Computed values

Q: What does RPBE at r²SCAN's lattice give for the B interstitial (Bᵢ) in α-quartz silicon(IV) oxide (#154) (charge -1, C1 symmetry, local vibrational mode: the highest of 2, mainly a stretch of O-B) (remark: its lab check passed, but had no case like this)?
A: The harmonic frequency ω is 1442 1/cm.

Task: estimate the r²SCAN+rVV10 result for a loss peak (mostly the Si-H stretch of SiH bonded to three Si) in the infrared difference spectrum (after less before, reacting groups only, field normal to the surface, 20 cm-1 line width) of the step SiH3CH3(g) → SiH2CH3* + H* (at two bonded surface atoms (bare Si and bare Si)) on otherwise hydrogen-terminated Si(110) surface (lateral cell size 1.3 nm²) (remark: the product may have lower forms).
Answer: harmonic frequency ω 2162 1/cm